DFT results

formula, system, functional, stretched Ru-O bond length in the TS geometry (bond breaking) [Å], "ν_imag of the transition state (magnitude, slab frozen) [cm⁻¹]", transition-state net Bader charge of the adsorbate [e]
RuO4* → RuO3* + O* on Ru(0001) precovered with 5.9 CO/nm², surface cell area 1.02 nm², rev-vdW-DF2, 2.28, 104, -2.22